{"compound": "an isolated pair of neutral Y and Nb atoms", "system": "lowest electronic state found, classical scattering by the repulsive part of the potential, Y striking Nb at rest, by laboratory energy", "method": "scalar-relativistic r2SCAN", "remark": "not checked against measurements", "cross-section for nuclear stopping at an energy of 196 eV [eV Å²]": 466, "cross-section for nuclear stopping at an energy of 587 eV [eV Å²]": 901, "cross-section for nuclear stopping at an energy of 1957 eV [eV Å²]": 1640, "cross-section for nuclear stopping at an energy of 5871 eV [eV Å²]": 2550}
{"compound": "an isolated pair of neutral Ge and Rb atoms", "system": "lowest electronic state found, classical scattering by the repulsive part of the potential, Rb striking Ge at rest, by laboratory energy", "method": "scalar-relativistic r2SCAN", "remark": "not checked against measurements", "cross-section for nuclear stopping at an energy of 218 eV [eV Å²]": 477, "cross-section for nuclear stopping at an energy of 653 eV [eV Å²]": 853, "cross-section for nuclear stopping at an energy of 2177 eV [eV Å²]": 1540, "cross-section for nuclear stopping at an energy of 6530 eV [eV Å²]": 2420}